Simulation summary

We ran SevenNet-0 (machine-learned potential) on CuAl in Pm-3m and found that its total-energy difference E − E_P-1 is 42.46 meV atom⁻¹.